DFT results

Formula & Symmetry & System & Functional & Remark & Result \\
\hline
amorphous InGaZnO4 of low density (5.53 g/cm³) & - & In atom (bonded to 5 O; 2.84 Å from the defect) at interstitial H (charge -1; as a hydroxyl; nearest metals Ga at 2.4 Å, In at 2.6 Å, In at 2.8 Å, Ga at 2.8 Å and In at 2.8 Å) & LAK on r2SCAN geometries & such values missed their lab check, which had only other elements; a learned potential made the glass; the structure isn't a minimum in HSE06; metals trap two of the electrons, and in HSE06 such forms are almost never as stable as charge +1; includes a lasting rearrangement of the glass & ¹¹⁵In C_Q 259 MHz \\
bare Cu(111) & - & tetrakis(ethylmethylamido)hafnium adsorbed on a full inhibitor layer of acetylacetone (enol) (bound by Hacac → C5H7O2* + ½ H2; 2.7 per nm²), 1.48 nm² cell & rev-vdW-DF2//r2SCAN+rVV10 & not checked against measurements; the inhibitors move aside, over an unknown barrier & molecular adsorption energy, E(surface + molecule) − E(surface) − E(molecule) -0.91 eV \\
Y2Mo3Si4 & P21/c & r2SCAN structure, axes c < a < b & LAK + Boltzmann transport with a constant relaxation time & the same calculation in r2SCAN missed its lab check on Hall coefficients for a constant mean free path & ordinary Hall effect (OHE) coefficient averaged over orientations at 295 K (weak field, negative for electrons) -13.9 ×10⁻¹⁰ m³/C \\
gas-phase oxidative addition IrCp(CO) + CH3OH → IrH(CH3O)Cp(CO) & - & - & transition-state theory with Eckart tunneling on CCSD(T)//ωB97X-D3(BJ) & the same calculation in ωB97M-V missed its lab check on rates; needs a change of spin, so may be far slower; overstated, as the saddle lies below the reactants; may be far slower at low pressure; a path in another spin may be far faster; strong spin-orbit coupling is left out; its basis overbinds saddles with such heavy atoms, so the barrier is probably too low & log₁₀ k$_{∞}$ at 100 °C (singlet PES, k$_{∞}$ in cm³ molec⁻¹ s⁻¹) -9.4; log₁₀ k$_{∞}$ at 200 °C (singlet PES, k$_{∞}$ in cm³ molec⁻¹ s⁻¹) -9.8; log₁₀ k$_{∞}$ at 300 °C (singlet PES, k$_{∞}$ in cm³ molec⁻¹ s⁻¹) -10.6; log₁₀ k$_{∞}$ at 400 °C (singlet PES, k$_{∞}$ in cm³ molec⁻¹ s⁻¹) -11.2 \\
isolated neutral Si–In diatomic system & - & CM-frame energies, classical scattering off the repulsive wall of the lowest electronic state found & scalar-relativistic MP2 & not checked against measurements & transport cross-section σ$_{tr}$ at E = 100 eV 3.81 Å²; transport cross-section σ$_{tr}$ at E = 300 eV 2.34 Å²; transport cross-section σ$_{tr}$ at E = 1000 eV 1.21 Å²; transport cross-section σ$_{tr}$ at E = 3000 eV 0.576 Å² \\
bare W(110) & - & dichlorobis(cyclopentadienyl)hafnium adsorbed on a full inhibitor layer of aniline (bound by aniline → C6H6N* + ½ H2; 2.0 per nm²), less one molecule per cell,, 1.48 nm² cell, gas at 10 Pa & transition-state theory on r2SCAN+rVV10 & not checked against measurements; with estimated vibrations & log10 θ$_{mol}$,eq (fractional, non-reactive) at 250 °C 0.0 \\
CH$_{2}$C(CH)OH(ads) → CHC(CH)OH(ads) + H(ads) on the Ni(111) surface & - & - & optB88-vdW//rev-vdW-DF2 & the same calculation in rev-vdW-DF2 missed its lab check & activation energy from the adsorbed reactant 0.52 eV \\
the aqueous cleavage of the Si-O bond of Si(NHSiH3)2(OH)-OSiH3 (a cluster model of silicon oxynitride) by HF & - & 3 further explicit waters, etchant at 1 mol/L, associative path & r2SCAN-D4/SMD//B3LYP-D4 & this method missed its lab check & ΔG of the reactant complex vs. separated reactants (25 °C) 29.2 kJ/mol; G(TS1) − ΣG(isolated reactants) at 25 °C (Si–F bond formation and 2 H transfers) 46.2 kJ/mol; G$_{rel}$ of the 1st intermediate (adduct, T = 25 °C, referenced to separated reactants) 34.5 kJ/mol; Gibbs free energy of the second intermediate (adduct) relative to the separated reactants at 25 °C 38.0 kJ/mol; Gibbs free energy change from the isolated reactants to transition state 3 (silicon–oxygen bond scission) at 25 °C 43.1 kJ/mol; Gibbs free energy of the product complex relative to the separated reactants at 25 °C 12.7 kJ/mol \\
gas-phase ion-pair formation e⁻ + MoCl3(PMe3)2 → MoCl3(PMe3)⁻ + PMe3⁺ + e⁻ & - & - & PBE0-D3(BJ)//ωB97X-D3(BJ) & not checked against measurements & thermodynamic energy threshold E$_{thr}$ at 0 K 7.07 eV \\
an isolated pair of neutral C and Re atoms & - & lowest electronic state found, head-on collision, by centre-of-mass energy & scalar-relativistic ωB97M-V & not checked against measurements & r$_{min}$(E = 300 eV) 0.641 Å; r$_{min}$(E = 1000 eV) 0.4407 Å; r$_{min}$(E = 3000 eV) 0.2933 Å \\
m-HfO$_{2}$ (001) slab in vacuum (P21/c, 6 cation layers) & - & NH groups replacing surface oxygen one for one, 1 per 26 Å² on each face & one-shot HSE06 on r2SCAN+rVV10 orbitals and geometries & not checked against measurements; sensitive to the arrangement of H; the k-mesh can miss a band edge & VBM depth below the mean vacuum level of the two faces 6.18 eV; mean electron affinity of the two faces 1.86 eV; theoretical bandgap (counting any surface states) 4.32 eV \\
amorphous In-Zn-O with In:Zn = 1:5 & - & Zn atom (bonded to 4 O; 3.31 Å from the defect) at an O vacancy (charge 0; the missing O was bonded to 1 In and 4 Zn; nearest metals Zn at 1.7 Å, Zn at 1.7 Å, In at 2.3 Å, Zn at 2.3 Å and Zn at 2.4 Å) & r²SCAN & not checked against measurements; a learned potential made the glass; it may ionize in a larger cell; with the core hole its sign may differ & initial-state ΔBE(Zn 1s) vs. the Zn mean in the defect-free film 0.28 eV; Zn 1s binding energy shift without final-state effects, relative to the same atom in the absence of the defect -0.05 eV \\
the aqueous cleavage of the Si-Si bond of Si(OH)3-SiH2BH3⁻ (a cluster model of boron-doped silicon) by HF & - & 3 further explicit waters, etchant at 1 mol/L, associative path & LC-ωPBE-D3(BJ)/SMD//B3LYP-D4 & this method missed its lab check; the change with temperature is unreliable & decadic logarithm of the Eyring–Polanyi rate per bond in s⁻¹ at 80 °C with etchant at 1 mol dm⁻³ -16.9 \\
a free-standing (111) film of 5 cation layers cut from non-polar orthorhombic (Pbcn) ZrO2 & - & indexed on a 5.0 × 5.6 × 5.2 Å cell, with 4 H2O taken up on each face per 48 Å² cell & r2SCAN+rVV10 & not checked against measurements; the Pbcn crystal isn't quite a minimum & effective coordination number in cation layer 1 from the surface, averaged over both faces 5.7; effective coordination number in cation layer 2 from the surface, averaged over both faces 5.7; effective coordination number in cation layer 3 from the surface, averaged over both faces 5.8 \\
isolated neutral Be–Ni diatomic system & - & lowest-energy state found, with respect to the isolated atoms & scalar-relativistic r2SCAN & not checked against measurements & interatomic potential at 1.4 Å 0.215 eV; interatomic potential at 1.5 Å -0.698 eV; interatomic potential at 1.6 Å -1.206 eV \\
near-interface Ga dangling bond backed by three N, Al$_{2}$O$_{3}$ on Al$_{0.25}$Ga$_{0.75}$N(0001) & - & 0.9 Å into the Al0.25Ga0.75N from interface 1, the Ga face, (0001), of Al0.25Ga0.75N against Al2O3, total charge 0, reaction: Ga-H + H′2 → Ga-H′ + HH′ & HSE & one path at one site in one model; not checked against measurements & forward activation energy 1.13 eV; E$_{a}$,rev 1.47 eV; energy change of the reaction (products minus reactants) -0.35 eV \\
non-crystalline In–Ga–Zn oxide with [In]:[Ga]:[Zn] = 1:3:6 & - & O atom (bonded to 1 In, 1 Ga and 2 Zn; 3.00 Å from the defect) at interstitial H (charge -1; as H on metal; nearest metals Zn at 1.7 Å, Zn at 1.7 Å, Zn at 2.9 Å, Ga at 3.0 Å and Zn at 3.3 Å) & HSE06 on r2SCAN geometries & such values missed their lab check; a learned potential made the glass; usually not the lowest form at this charge; includes a lasting rearrangement of the glass; the sign means little, as η is near 1 & electric quadrupole coupling constant C_Q of the O-17 nucleus -1.46 MHz \\
amorphous In-Ga-O with In:Ga = 1:1 & - & O atom (bonded to 1 In and 2 Ga; 3.75 Å from the defect) at an O vacancy holding one H (charge -1; as H on metal; the missing O was bonded to 4 In; nearest metals In at 2.1 Å, In at 2.3 Å, In at 2.3 Å, In at 2.6 Å and Ga at 3.1 Å) & HSE06 on r2SCAN geometries & such values missed their lab check; a learned potential made the glass; it may ionize in a larger cell; metals trap two of the electrons, and in HSE06 such forms are almost never as stable as charge +1 & electric quadrupole coupling constant C_Q of the O-17 nucleus 5.37 MHz \\
otherwise H-terminated 4H-SiC(000$\bar{1}$) with bilayer steps & - & reaction SiCl4(g) → SiCl3* + Cl* (dissociative adsorption; SiCl3 goes to the C atom and Cl to the Si atom) at an atom of a step's edge and the lower terrace's nearest (bare Si and bare C), 2.62 nm² surface cell & rev-vdW-DF2//r2SCAN+rVV10 & r2SCAN+rVV10 missed its lab check on barriers & barrier height referenced to the adsorbed state 0.32 eV; apparent barrier referenced to separated reactants -0.07 eV; E$_{a}$,rev 1.20 eV; overall reaction barrier, maximum energy rise from any state to a subsequent state 0.32 eV \\
pre-reaction complex for the gas-phase abstraction reaction MoF$_{6}$ + SiCl$_{3}$ → MoF$_{5}$ + SiCl$_{3}$F & - & multiplicity: doublet & ωB97X-D3(BJ) & - & entropy with respect to the infinitely separated reactants (298 K, 1 bar) -122.6 J/(mol K); Hirshfeld fragment charge (first reactant) -0.01 e; sum of atomic spin populations over the first reactant 0.00 \\
180° polarization domain wall on (21$\bar{3}$0) in wurtzite-structure MgTe & - & array of kinks spaced 2.5 cells apart on an IDB*, wall moves as the kinks move, -3% equibiaxial strain in the (0001) plane & GGA-PBEsol & not checked against measurements & γ$_{DW}$ 94.9 mJ/m²; areal energy barrier for rigid domain-wall motion by one step 66.1 mJ/m²; polarization change from one side of the DW to the other 95.7 μC/cm2 \\
polar orthorhombic HfO$_{2}$ (S.G. 29, Pca21), 1.56% O site vacancies, uncompensated & - & σ = 0, Hf$_{32}$O$_{63}$ supercell & HSE06 on r2SCAN+rVV10 geometries & not checked against measurements & theoretical bandgap (counting any defect levels) 2.76 eV \\
F-for-O substitution in amorphous Ga-Zn oxide with 1 Ga to every 1 Zn & - & Q = +1, fluoride ion, CN = 3, r(Zn–F) = 2.01/2.01/2.07 Å & r²SCAN & a learned potential made the glass & highest local vibrational mode frequency of the defect (harmonic, frozen host) 405 1/cm; AIM charge q(F) of that atom -0.79 e \\
methylated amorphous SiO$_{2}$ as a model for SiOCH, with 2.8 Si–CH$_{3}$ nm⁻² and 1.4 OH nm⁻² & - & reaction OH* + EtSH → SEt* + H2O (EtSH = ethanethiol), surface cell area 1.45 nm², p = 10 Pa & transition-state theory on rev-vdW-DF2//r2SCAN+rVV10 & this method missed its lab check on sticking probabilities; one patch of a glass that a learned potential made; the slab may have a lower form; with estimated vibrations & log10 of the net turnover frequency in s⁻¹ at 150 °C, neglecting competing reactions -12.7; log10 of the net turnover frequency in s⁻¹ at 250 °C, neglecting competing reactions -10.3; log10 of the net turnover frequency in s⁻¹ at 350 °C, neglecting competing reactions -8.7; log10 of the net turnover frequency in s⁻¹ at 450 °C, neglecting competing reactions -7.5 \\